DFT results

[PBEsol] 4Hb-tantalum diselenide: electronic DOS in a window of about ±0.4 eV centered on the Fermi energy = 0.548 states/eV per atom
[MS1] δ-tungsten mononitride [P-6m2]: electronic DOS in a window of about ±0.4 eV centered on the Fermi energy = 0.502 states/eV per atom